Formula  Symmetry  Case  Method  Remark  Result
AuCuSn₂  P3̄m1  -  PET-OMAD-S (machine-learned potential)  -  average volume per atom 20.3 A^3/atom
FeTl₂F₈  P2₁/c  -  PBE+U  -  lattice parameter a 6.133 angstrom; b lattice parameter 4.682 angstrom; c lattice constant 12.31 angstrom; β (conventional cell) 108.1 degrees
ordered Mn₃Sn₀.₅Ge₀.₅C  P4/mmm  +1% uniaxial strain along [001]  GGA-PBE  -  average lateral strain -0.191 %
TiSiC₂  R3m  -2% biaxial strain in the (0001) plane  WC  doubtful  conduction-band effective mass 0.78 m_0